First-principles data

Formula, Space group, Functional, Average volume per atom [Å³/atom]
AlB5N6, Cm, PET-MAD-S 1.6 (machine-learned potential), 7
NaAgSe, "P4/nmm, no. 129", DFT (PBEsol), 21